Relaxed structures from a DFT study of aniline adsorbed on bare IrO2(110)

They can include metastable forms and reference structures, such as a clean host or a free molecule. Learned potentials proposed many of the starting structures, and made any amorphous part.

A slab (C6H7Ir36NO72), relaxed in r2SCAN+rVV10 with the first 36 atoms held:
122
Lattice="11.395 0 0 -4.3741 10.5221 0 0 0 30" pbc="T T F"
O 0 0 5
O 8.767 1.754 5
O 6.139 3.507 5
O 3.51 5.261 5
O 0.882 7.015 5
O -1.746 8.768 5
O 2.398 0.747 6.21
Ir 4.383 0.877 6.21
Ir 10.081 0.877 6.21
O 6.369 1.006 6.21
O -0.23 2.501 6.21
Ir 1.755 2.631 6.21
Ir 7.453 2.631 6.21
O 3.741 2.76 6.21
O 8.537 4.255 6.21
Ir -0.873 4.384 6.21
Ir 4.824 4.384 6.21
O 1.113 4.513 6.21
O 5.908 6.008 6.21
Ir 2.196 6.138 6.21
Ir 7.894 6.138 6.21
O -1.516 6.267 6.21
O 3.28 7.762 6.21
Ir -0.432 7.891 6.21
Ir 5.266 7.891 6.21
O 7.251 8.021 6.21
O 0.652 9.516 6.21
Ir -3.06 9.645 6.21
Ir 2.638 9.645 6.21
O 4.623 9.774 6.21
O 0 0 7.419
O 8.767 1.754 7.419
O 6.139 3.507 7.419
O 3.51 5.261 7.419
O 0.882 7.015 7.419
O -1.746 8.768 7.419
O 4.272 0.695 8.125
O 1.64 2.462 8.124
O -1.012 4.181 8.123
O 7.758 5.932 8.123
O 5.147 7.716 8.126
O 2.522 9.474 8.132
O 6.738 1.557 9.293
Ir 3.032 1.69 9.333
O 4.114 3.313 9.281
Ir 0.397 3.446 9.338
O 1.484 5.071 9.278
Ir 9.166 5.198 9.341
O -1.145 6.823 9.278
Ir 6.54 6.95 9.34
O 7.624 8.576 9.28
Ir 3.909 8.706 9.348
O 4.991 10.329 9.289
O 1.942 0.068 9.424
Ir 8.724 1.687 9.369
O -0.685 1.819 9.442
Ir 6.096 3.441 9.37
O 8.082 3.572 9.448
Ir 3.468 5.196 9.369
O 5.455 5.326 9.442
Ir 0.841 6.95 9.362
O 2.828 7.079 9.43
Ir -1.789 8.705 9.364
O 0.197 8.832 9.416
Ir 1.282 10.459 9.354
Ir 6.978 10.456 9.369
O 1.813 2.713 10.547
O 4.361 0.873 10.551
O -0.815 4.47 10.557
O 7.951 6.225 10.558
O 5.322 7.968 10.556
O 2.642 9.63 10.581
O 8.679 1.612 11.318
O 6.04 3.365 11.322
O 3.419 5.114 11.323
O 0.783 6.85 11.311
O -1.854 8.619 11.319
O 6.926 10.372 11.323
O 0.548 9.344 12.394
O 2.296 0.599 12.523
Ir 4.298 0.71 12.503
Ir 9.988 0.728 12.549
O 6.282 0.862 12.531
O -0.321 2.353 12.517
Ir 1.661 2.473 12.45
Ir 7.357 2.484 12.541
O 8.438 4.11 12.527
Ir -0.974 4.229 12.464
O 5.809 5.863 12.531
Ir 2.099 5.976 12.546
Ir 7.789 5.985 12.464
O 3.187 7.6 12.527
Ir -0.535 7.726 12.527
Ir 5.166 7.74 12.461
Ir 2.537 9.493 12.547
O 3.646 2.602 12.627
Ir 4.724 4.232 12.557
O 1.018 4.353 12.594
O -1.622 6.114 12.607
O 7.151 7.873 12.616
Ir -3.161 9.498 12.556
O 4.537 9.627 12.601
O 8.705 1.662 13.707
O 6.055 3.372 13.725
O 3.422 5.129 13.726
O 0.764 6.839 13.709
O -1.787 8.674 13.733
O 6.941 10.4 13.73
N 4.307 0.344 14.592
H 1.249 8.478 14.591
H -0.694 10.04 14.641
C 1.861 9.354 14.806
C 5.63 0.085 15.088
H 3.884 1.13 15.079
H 3.619 8.158 15.077
C 3.191 9.145 15.226
C 6.335 1.075 15.735
H 5.892 2.051 15.888
C 3.91 10.149 15.857
C 7.66 0.838 16.115
H 4.948 9.999 16.123
H 8.213 1.634 16.595

A slab (C6H7Ir36NO72), relaxed in r2SCAN+rVV10 with the first 36 atoms held:
122
Lattice="11.395 0 0 -4.3741 10.5221 0 0 0 30" pbc="T T F"
O 0 0 5
O 8.767 1.754 5
O 6.139 3.507 5
O 3.51 5.261 5
O 0.882 7.015 5
O -1.746 8.768 5
O 2.398 0.747 6.21
Ir 4.383 0.877 6.21
Ir 10.081 0.877 6.21
O 6.369 1.006 6.21
O -0.23 2.501 6.21
Ir 1.755 2.631 6.21
Ir 7.453 2.631 6.21
O 3.741 2.76 6.21
O 8.537 4.255 6.21
Ir -0.873 4.384 6.21
Ir 4.824 4.384 6.21
O 1.113 4.513 6.21
O 5.908 6.008 6.21
Ir 2.196 6.138 6.21
Ir 7.894 6.138 6.21
O -1.516 6.267 6.21
O 3.28 7.762 6.21
Ir -0.432 7.891 6.21
Ir 5.266 7.891 6.21
O 7.251 8.021 6.21
O 0.652 9.516 6.21
Ir -3.06 9.645 6.21
Ir 2.638 9.645 6.21
O 4.623 9.774 6.21
O 0 0 7.419
O 8.767 1.754 7.419
O 6.139 3.507 7.419
O 3.51 5.261 7.419
O 0.882 7.015 7.419
O -1.746 8.768 7.419
O 4.265 0.703 8.127
O 1.64 2.46 8.133
O -0.983 4.204 8.125
O 7.779 5.97 8.124
O 5.126 7.689 8.123
O 2.502 9.441 8.123
O 6.743 1.563 9.28
Ir 3.027 1.693 9.348
O 4.109 3.316 9.289
O 1.482 5.066 9.294
Ir 9.171 5.2 9.333
O -1.142 6.822 9.282
Ir 6.536 6.955 9.338
O 7.623 8.58 9.279
Ir 3.91 8.707 9.341
O 4.995 10.332 9.279
Ir 1.284 10.46 9.34
O 1.946 0.066 9.43
Ir 8.725 1.692 9.365
O -0.685 1.82 9.416
Ir 0.401 3.446 9.354
Ir 6.096 3.443 9.369
O 8.081 3.577 9.423
Ir 3.468 5.197 9.369
O 5.455 5.328 9.442
Ir 0.84 6.951 9.37
O 2.826 7.081 9.447
Ir -1.788 8.705 9.369
O 0.198 8.835 9.442
Ir 6.98 10.459 9.363
O 7.952 6.223 10.546
O 4.44 0.956 10.556
O 1.76 2.617 10.581
O -0.893 4.385 10.551
O 5.324 7.979 10.557
O 2.696 9.735 10.558
O 8.66 1.607 11.319
O 6.045 3.36 11.323
O 3.424 5.122 11.318
O 0.784 6.876 11.322
O -1.837 8.625 11.324
O 6.923 10.361 11.312
O -0.332 2.333 12.396
O 2.306 0.591 12.533
Ir 4.284 0.73 12.462
Ir 9.979 0.715 12.528
Ir 1.656 2.484 12.546
O 8.435 4.11 12.522
Ir -0.959 4.22 12.502
Ir 4.733 4.239 12.549
O 1.025 4.374 12.53
O 5.819 5.865 12.516
Ir 2.102 5.996 12.54
Ir 7.801 5.984 12.45
O 3.183 7.621 12.527
Ir 5.166 7.74 12.464
O 0.553 9.374 12.532
Ir -3.156 9.489 12.548
Ir 2.534 9.496 12.464
O 6.27 0.862 12.616
Ir 7.353 2.486 12.556
O 3.656 2.617 12.602
O -1.61 6.113 12.627
Ir -0.531 7.743 12.557
O 7.158 7.864 12.595
O 4.518 9.626 12.608
O 8.726 1.662 13.734
O 6.059 3.39 13.729
O 3.45 5.173 13.707
O 0.801 6.884 13.725
O -1.833 8.639 13.727
O 6.906 10.354 13.711
H 0.399 1.467 14.598
H 9.82 3.005 14.626
N -0.958 3.839 14.588
C 0.995 2.355 14.813
H 2.775 1.196 15.101
C 0.366 3.598 15.09
H -1.396 4.615 15.079
C 2.325 2.173 15.246
C 1.048 4.602 15.739
C 3.021 3.191 15.879
H 0.585 5.57 15.887
C 2.373 4.392 16.129
H 4.06 3.061 16.151
H 2.908 5.201 16.608

A slab (C6H7Ir36NO72), relaxed in rev-vdW-DF2 with the first 36 atoms held:
122
Lattice="11.4679 0 0 -4.4021 10.5894 0 0 0 30.192" pbc="T T F"
O 0 0 5.032
O 8.823 1.765 5.032
O 6.178 3.529 5.032
O 3.533 5.295 5.032
O 0.888 7.06 5.032
O -1.757 8.824 5.032
O 2.413 0.752 6.25
Ir 4.411 0.883 6.25
Ir 10.146 0.883 6.25
O 6.41 1.012 6.25
O -0.232 2.517 6.25
Ir 1.766 2.648 6.25
Ir 7.501 2.648 6.25
O 3.765 2.778 6.25
O 8.592 4.282 6.25
Ir -0.879 4.412 6.25
Ir 4.855 4.412 6.25
O 1.12 4.542 6.25
O 5.946 6.046 6.25
Ir 2.21 6.177 6.25
Ir 7.944 6.177 6.25
O -1.526 6.307 6.25
O 3.301 7.812 6.25
Ir -0.435 7.941 6.25
Ir 5.3 7.941 6.25
O 7.297 8.072 6.25
O 0.656 9.577 6.25
Ir -3.08 9.707 6.25
Ir 2.655 9.707 6.25
O 4.653 9.837 6.25
O 0 0 7.467
O 8.823 1.765 7.467
O 6.178 3.529 7.467
O 3.533 5.295 7.467
O 0.888 7.06 7.467
O -1.757 8.824 7.467
O 4.265 0.643 8.195
O 1.617 2.423 8.191
O -1.04 4.176 8.189
O 7.786 5.939 8.189
O 5.143 7.717 8.194
O 2.496 9.478 8.204
O 6.77 1.551 9.341
O 4.128 3.318 9.328
O 1.482 5.087 9.325
O -1.163 6.851 9.325
O 7.661 8.616 9.326
O 5.011 10.378 9.335
Ir 3.037 1.687 9.401
Ir 8.769 1.682 9.432
Ir 6.123 3.447 9.433
Ir 0.387 3.452 9.405
Ir 3.479 5.213 9.432
Ir 9.213 5.215 9.408
Ir 0.835 6.978 9.426
Ir 6.57 6.978 9.407
Ir -1.812 8.745 9.427
Ir 3.923 8.744 9.417
Ir 1.28 10.51 9.425
Ir 7.011 10.507 9.432
O 1.941 0.05 9.508
O -0.702 1.813 9.525
O 8.121 3.578 9.529
O 5.477 5.342 9.526
O 2.833 7.106 9.516
O 0.185 8.871 9.5
O 4.386 0.881 10.629
O 1.814 2.726 10.619
O -0.828 4.49 10.629
O 7.996 6.255 10.63
O 5.354 8.011 10.627
O 2.663 9.692 10.658
O 8.719 1.601 11.397
O 6.063 3.366 11.399
O 3.424 5.122 11.403
O 0.77 6.865 11.389
O -1.886 8.646 11.396
O 6.952 10.414 11.402
Ir 1.651 2.464 12.549
O 0.536 9.379 12.473
O 2.289 0.582 12.619
Ir 4.303 0.688 12.587
Ir 10.033 0.707 12.637
O 6.299 0.84 12.619
O -0.34 2.348 12.632
Ir 7.387 2.476 12.627
O 8.478 4.115 12.644
Ir -0.999 4.23 12.565
Ir 4.737 4.233 12.644
O 5.832 5.878 12.646
Ir 2.094 5.989 12.636
Ir 7.822 5.996 12.564
O 3.194 7.627 12.636
Ir -0.558 7.748 12.612
Ir 5.182 7.762 12.559
Ir -3.201 9.531 12.642
Ir 2.535 9.53 12.633
O 3.646 2.59 12.729
O 1.003 4.353 12.703
O -1.652 6.124 12.715
O 7.177 7.892 12.723
O 4.546 9.658 12.706
O 8.735 1.636 13.803
O 6.074 3.365 13.819
O 3.426 5.135 13.822
O 0.756 6.87 13.805
O -1.813 8.709 13.826
O 6.967 10.44 13.824
N 4.302 0.286 14.679
H 1.301 8.504 14.697
H -0.716 10.026 14.708
C 1.887 9.413 14.908
C 5.631 0.06 15.188
H 3.846 1.061 15.174
H 3.689 8.272 15.23
C 3.215 9.246 15.374
C 6.291 1.074 15.857
H 5.807 2.04 16.007
C 3.886 10.275 16.027
C 7.617 0.883 16.269
H 4.928 10.155 16.323
H 8.136 1.703 16.766

A slab (C6H7Ir36NO72), relaxed in vdW-DF2 with the first 36 atoms held:
122
Lattice="11.7722 0 0 -4.5189 10.8703 0 0 0 30.993" pbc="T T F"
O 0 0 5.166
O 9.057 1.812 5.166
O 6.342 3.623 5.166
O 3.626 5.435 5.166
O 0.911 7.247 5.166
O -1.804 9.058 5.166
O 2.477 0.772 6.416
Ir 4.528 0.906 6.416
Ir 10.415 0.906 6.416
O 6.58 1.039 6.416
O -0.238 2.584 6.416
Ir 1.813 2.718 6.416
Ir 7.7 2.718 6.416
O 3.865 2.851 6.416
O 8.82 4.396 6.416
Ir -0.902 4.529 6.416
Ir 4.984 4.529 6.416
O 1.15 4.662 6.416
O 6.104 6.207 6.416
Ir 2.269 6.341 6.416
Ir 8.155 6.341 6.416
O -1.566 6.474 6.416
O 3.389 8.019 6.416
Ir -0.446 8.152 6.416
Ir 5.44 8.152 6.416
O 7.491 8.287 6.416
O 0.674 9.831 6.416
Ir -3.161 9.964 6.416
Ir 2.725 9.964 6.416
O 4.776 10.098 6.416
O 0 0 7.665
O 9.057 1.812 7.665
O 6.342 3.623 7.665
O 3.626 5.435 7.665
O 0.911 7.247 7.665
O -1.804 9.058 7.665
O 4.398 0.693 8.42
O 1.687 2.523 8.416
O -1.039 4.327 8.412
O 8.019 6.138 8.413
O 5.301 7.954 8.417
O 2.588 9.77 8.429
O 6.96 1.612 9.612
O 4.249 3.423 9.602
O 1.533 5.238 9.598
O -1.183 7.049 9.598
O 7.875 8.861 9.599
O 5.158 10.671 9.607
Ir 3.133 1.75 9.664
Ir 9.014 1.746 9.687
Ir 0.411 3.562 9.664
Ir 6.299 3.559 9.688
Ir 3.584 5.37 9.688
Ir 9.47 5.373 9.666
Ir 0.869 7.182 9.682
Ir 6.756 7.183 9.666
Ir -1.848 8.995 9.683
Ir 4.042 8.995 9.675
O 0.204 9.127 9.747
Ir 1.325 10.812 9.684
Ir 7.211 10.805 9.688
O 2.007 0.071 9.752
O -0.706 1.882 9.764
O 8.351 3.694 9.767
O 5.636 5.505 9.766
O 2.922 7.315 9.76
O 4.509 0.914 10.928
O 1.858 2.793 10.916
O -0.853 4.605 10.923
O 8.206 6.417 10.925
O 5.494 8.221 10.925
O 2.752 9.975 10.949
O 8.978 1.685 11.706
O 6.252 3.498 11.71
O 3.54 5.298 11.714
O 0.817 7.088 11.699
O -1.91 8.913 11.706
O 7.162 10.731 11.713
O 0.578 9.669 12.842
Ir 4.445 0.749 12.941
Ir 1.722 2.572 12.902
Ir -0.996 4.384 12.916
Ir 8.058 6.198 12.917
Ir 5.347 8.011 12.913
O 2.376 0.639 12.985
Ir 10.326 0.768 12.991
O 6.496 0.904 12.97
O -0.322 2.452 12.997
Ir 7.611 2.584 12.977
O 8.731 4.265 13.006
Ir 4.891 4.389 12.998
O 6.015 6.076 13.01
Ir 2.177 6.192 12.99
O 3.306 7.874 12.999
Ir -0.545 7.996 12.964
Ir -3.259 9.825 12.995
Ir 2.629 9.825 12.954
O 3.768 2.704 13.084
O 1.058 4.511 13.061
O -1.666 6.329 13.068
O 7.396 8.143 13.078
O 4.691 9.956 13.067
O 8.986 1.709 14.18
O 6.26 3.491 14.194
O 3.544 5.312 14.198
O 0.811 7.106 14.181
O -1.839 8.975 14.2
O 7.174 10.751 14.2
N 4.456 0.369 15.114
H 1.339 8.873 15.201
H -0.677 10.41 15.176
C 1.909 9.754 15.474
H 3.999 1.154 15.58
C 5.785 0.139 15.672
H 3.693 8.611 15.866
C 3.226 9.583 15.97
C 6.449 1.18 16.308
H 5.979 2.151 16.4
C 3.897 10.635 16.594
C 7.762 0.988 16.766
H 4.918 10.51 16.926
H 8.28 1.815 17.233
